Calculated properties

Task: estimate the DFT-r2SCAN result for polar orthorhombic (Pca21) Hf0.25Zr0.75O2 with Ge on 3.12% of the cation sites (stress-free, one quasi-random Zr24Hf7GeO64 cell, uniform polarization reversal with oxygen crossing the cation planes, through Pbcm) (remark: not checked against measurements).
Answer: energy barrier to polarisation reversal, ΔE$_b$ 157.5 meV per formula unit, ΔE between final and initial polarization states, E$_{final}$ − E$_{initial}$, with dopants kept on their original sites -0.2 meV per formula unit and spontaneous polarization P$_s$ (half the switched charge along c) 73.1 μC/cm²

Q: What does HSE06 on r2SCAN+rVV10 geometries give for polar orthorhombic (Pca21) HfO2 with Ba on 6.25% of the cation sites and compensating vacancies on 3.12% of the O sites ((111) film at 0% biaxial strain, one quasi-random Hf30Ba2O62 cell, lowest unconstrained path found for polarization reversal in 32 formula units) (remark: not checked against measurements)?
A: The energy barrier to polarisation reversal, ΔE$_b$ is 31.3 meV per formula unit.

Q: What does HSE06 on r2SCAN+rVV10 geometries give for wurtzite-type AlN containing Hf at 6.25% of cation sites and charge-balancing cation vacancies at 2.08% of cation sites (biaxially strained (+1%) (0001) film, single Al$_{44}$Hf$_3$N$_{48}$ SQS, coherent polarization reversal through the layered hexagonal phase) (remark: not checked against measurements)?
A: The energy barrier to polarisation reversal, ΔE$_b$ is 285.3 meV per formula unit.

Task: estimate the DFT (LDA) result for polar orthorhombic (Pca21) Hf$_{0.5}$Zr$_{0.5}$O$_2$ with Zn on 3.12% of the cation sites and compensating vacancies on 1.56% of the O sites ((111)-oriented film at 0% epitaxial strain, biaxial, one Zr$_{16}$Hf$_{15}$ZnO$_{63}$ special quasirandom structure, uniform switching through the t-phase) (remark: not checked against measurements).
Answer: energy barrier to polarisation reversal, ΔE$_b$ 41.3 meV per formula unit, ΔE between final and initial polarization states, E$_{final}$ − E$_{initial}$, with dopants kept on their original sites 9.4 meV per formula unit and spontaneous polarization P$_s$ (half the switched charge along c) 51.8 μC/cm²

Q: What does r2SCAN+rVV10 give for polar orthorhombic (Pca21) Hf0.5Zr0.5O2 with Lu on 6.25% of the cation sites and compensating vacancies on 1.56% of the O sites ((001) film at -2% biaxial strain, one quasi-random Hf15Zr15Lu2O63 cell, uniform polarization reversal through the tetragonal structure) (remark: not checked against measurements)?
A: The energy barrier to polarisation reversal, ΔE$_b$ is 45.1 meV per formula unit, the ΔE between final and initial polarization states, E$_{final}$ − E$_{initial}$, with dopants kept on their original sites is 12.2 meV per formula unit and the spontaneous polarization P$_s$ (half the switched charge along c) is 55.0 μC/cm².

Q: What does HSE06 on r2SCAN+rVV10 geometries give for polar orthorhombic (Pca21) ZrO2 with Sc on 6.25% of the cation sites and H on 3.12% of the anion sites (stress-free, one quasi-random Zr30Sc2O62H2 cell, uniform polarization reversal with the polar and spacer layers swapping roles) (remark: not checked against measurements; the band's highest image may be no saddle; may be too low, as this method's own top may lie elsewhere; another path to the same state is lower)?
A: The energy barrier to polarisation reversal, ΔE$_b$ is 58.4 meV per formula unit.

Q: What does DFT (LDA) give for the polar Pca2₁ phase of Hf$_{0.5}$Zr$_{0.5}$O$_2$ with 3.12 cat.% Ba and 3.12 cat.% W (zero external stress, single Hf$_{15}$Zr$_{15}$BaWO$_{64}$ SQS cell, concerted ferroelectric switching by O migration across the cation layers via Pbcm) (remark: not checked against measurements)?
A: The energy barrier to polarisation reversal, ΔE$_b$ is 131.1 meV per formula unit, the ΔE between final and initial polarization states, E$_{final}$ − E$_{initial}$, with dopants kept on their original sites is 0.5 meV per formula unit and the spontaneous polarization P$_s$ (half the switched charge along c) is 66.5 μC/cm².

Task: estimate the DFT-PBEsol result for wurtzite-type ZnO containing Ge at 2.08% of cation sites and charge-balancing cation vacancies at 2.08% of cation sites (zero stress, one Zn$_{46}$GeO$_{48}$ SQS supercell, best unconstrained minimum-energy path found for switching 48 f.u.) (remark: not checked against measurements).
Answer: energy barrier to polarisation reversal, ΔE$_b$ 52.1 meV per formula unit